Simulation summary

| Compound | Symmetry | Theory | Remark | Energy of mixing from AgTaO3 and AgNbO3 in the Pm-3m structure [meV/atom] |
|---|---|---|---|---|
| Ag₄TaNb₃O₁₂ | Im3̄m | HSE06 | doubtful: the cell and its end members may not have kept one structure | 0.254 |